Simulation summary

Calculations on the indium gallium aluminum arsenide InGa2AlAs4 (space group Cm) with mBJ yield a computed band gap of 0.98 eV.